DFT (r2SCAN) run on diamond-cubic germanium, substitutional Te dopant, expt. lattice, Q = +2 finished: Bader charge of Ge (mean over 4 atoms 2.7 Å from the defect's centre) = 0.09 e, Bader charge of Ge (mean over 12 atoms 4.1 Å from the defect's centre) = 0.01 e
DFT (r2SCAN) run on α-quartz GeO2 (P3121), vacancy of O, charge 0 (remark: the vacancy's electrons may be shared out unevenly) finished: Bader charge of Ge (one atom 1.4 Å from the defect's centre) = 1.91 e, Bader charge of Ge (one atom 1.5 Å from the defect's centre) = 1.89 e, Bader charge of O (one atom 2.5 Å from the defect's centre) = -1.26 e, Bader charge of O (one atom 2.6 Å from the defect's centre) = -1.25 e, Bader charge of O (one atom 2.7 Å from the defect's centre) = -1.25 e, Bader charge of O (mean over 2 atoms 2.8 Å from the defect's centre) = -1.26 e
DFT (r2SCAN) run on zinc-blende Si0.5Ge0.5 (F-43m, no. 216), missing Ge atom, an ordered alloy, charge 0, atom: Ge with 4 Si at 2.41 to 2.56 Å, 3.6 Å from the defect (remark: metastable, as the same atoms form a lower defect) finished: Bader charge of Ge (ground state) = -0.24 e, change in the Bader charge of Ge (from the perfect crystal) = 0.11 e
r2SCAN (VASP) run on indium phosphide (F-43m, no. 216), Ge on P's site at the intrinsic stacking fault on (111), q = -1 finished: Bader charge of Ge (on the site nearest the fault plane) = -0.5 e, shortest Ge-In distance (on the site nearest the fault plane) = 2.566 Å, displacement of Ge off its site (on the site nearest the fault plane) = 0.01 Å, Bader charge of Ge (far from the fault) = -0.5 e, shortest Ge-In distance (far from the fault) = 2.563 Å, displacement of Ge off its site (far from the fault) = 0.00 Å
DFT (r2SCAN) run on gallium nitride (P6_3mc, no. 186), Ge on N's site at the extrinsic stacking fault on (0001), q = -1 finished: Bader charge of Ge (on the site nearest the fault plane) = -0.77 e, distance from Ge to its nearest atom (on the site nearest the fault plane) = 2.208 Å, Bader charge of Ge (far from the fault) = -0.81 e, distance from Ge to its nearest atom (far from the fault) = 2.21 Å
DFT (r2SCAN) run on β-silicon nitride (P6_3/m, no. 176), Ge at the Si position adjacent to O at the N position, charge +1, on the N site with 3 Si at 1.73 Å, atom: Ge with 3 N at 1.79 Å and 1 O at 1.93 Å, part of the defect finished: Bader charge of Ge (ground state) = 2.21 e
DFT (r2SCAN) run on germanium in place of an tantalum atom in amorphous Ru50Ta50, avg. over sites (remark: a learned potential made the glass) finished: Bader charge of Ge = -0.30 e, Bader volume of Ge = 15.5 Å³, magnetic moment of Ge = 0.0 μB, distance from Ge to its nearest atom = 2.52 Å
DFT (r2SCAN) run on Ge-atom interstitial in amorphous SiCN:H film material with hydrogen concentration of 39 at.%, in the 0 charge state, mean over the most stable site of each cell (remark: the glass is a bond-switching model) finished: Bader charge of Ge = 0.67 e, net spin moment = 0 μB
DFT (r2SCAN) run on Cu (Fm-3m), Ge on Cu's site at the top of the slip by 1/2[1-10] on (110) finished: Bader charge of Ge (on the site nearest the fault plane) = -0.01 e, distance from Ge to its nearest atom (on the site nearest the fault plane) = 2.343 Å, Bader charge of Ge (far from the fault) = -0.04 e, distance from Ge to its nearest atom (far from the fault) = 2.551 Å, relaxation volume (far from the fault) = 3.5 Å³